DFT results

Crystal  Space group  Case  Functional  Result  experiment
Zn5Ga16Ge3As24  P2  (001) surface  r²SCAN  surface energy σ 0.69 J m⁻²  -
Ti11OsO24  C222  -  r2SCAN+U  bulk modulus K 194 GPa  -
Ba3NiO5  I4/mcm  -  r²SCAN  atomic volume 17.0 Å^3/atom  -
SrZrTiO5  C2/c  -  r²SCAN  atomic volume 14.6 Å^3/atom  -
NaZr₂Nb₂Ge₂O  #129  (001) slab  GGA-PBEsol  surface energy σ 0.46 J m⁻²  -
Sc₂ZrN  #194  -  r²SCAN  formation energy per atom -1.03 eV atom⁻¹  -
scandium(III) selenide (Sc₂Se₃)  #70  -  r²SCAN  mass density 4.48 g/cm^3; E_hull (compound itself excluded from the hull) -100 meV per atom; E_coh 5.10 eV atom⁻¹  density = 4.55 g/cm³ (Sc2S3 type, orthorhombic, 298 K), cohesive energy = 4.91 eV per atom (heats of formation)
Ca5H2Si2O8  P21/c  -  r²SCAN  magnetic moment per atom 0.00 μB/atom  -
Zr₂Fe₃Ni  #166  (101̄7) slab  r²SCAN  surface energy σ 2.39 J m⁻²  -
Zr₃Te₂  #139  -  r2SCAN+rVV10  mass density 6.86 g/cm^3; E_hull (compound itself excluded from the hull) 43 meV per atom; E_coh 5.44 eV atom⁻¹; electronic density of states at the Fermi level N(E_F) 0.37 per eV per atom  -
strontium aluminate (SrAl₂O₄)  #62  (100) slab  r²SCAN  ionization potential (IP) 3.00 eV  -
Ti₈IrTaO₂₀  #82  -  r²SCAN  formation energy per atom -3.04 eV atom⁻¹  -